Computed values

* Pt5SnP [P4/mmm], r2SCAN structure: HSE06 (remark: the lattice has imaginary phonons at 295 K in one or more functionals) ballistic conductance per area (across the (001) plane) 0.477 ×10¹⁵ S/m², ballistic conductance per area (across the (100) plane) 0.358 ×10¹⁵ S/m², ballistic conductance per area (across the (110) plane) 0.394 ×10¹⁵ S/m², ballistic conductance per area (across the (101) plane) 0.415 ×10¹⁵ S/m², ballistic conductance per area (across the (111) plane) 0.413 ×10¹⁵ S/m²
* As in place of one Cu atom 1.8 Å below the Cu(100) surface: rev-vdW-DF2 height of As above the clean surface's top atoms -1.71 Å, displacement of As from the lattice site 0.04 Å, distance from As to the nearest Cu 2.58 Å, Bader charge of As -0.21 e, largest displacement of a host atom 0.10 Å
* Mo(CH3NCH2)(N(CH3)2) adsorbed on the Mo(321) surface: rev-vdW-DF2 (remark: this method missed its lab check) formation energy (against Mo(s), CH4(g), NH3(g) and H2(g)) 1.23 eV
* isolated neutral B–Kr diatomic system, pair energy minus the sum of the isolated-atom energies, lowest state found: scalar-relativistic Hartree-Fock (remark: not checked against measurements) interaction energy (0.9 Å apart) 71.03 eV, interaction energy (1 Å apart) 46.90 eV, interaction energy (1.1 Å apart) 31.01 eV, interaction energy (1.2 Å apart) 20.69 eV, interaction energy (1.3 Å apart) 13.88 eV, interaction energy (1.4 Å apart) 9.499 eV